DFT results

According to HSE06, bismuth ferrite (BiFeO₃) in Pcca has a net magnetic moment μ of 0.00 Bohr magnetons per atom. In the lab, BiFeO3 (perovskite) shows a saturation moment per atom of 0.01 μB (in a saturating field, 5 K, weak ferromagnetism of canted antiferromagnet, epitaxial film, SQUID magnetometry).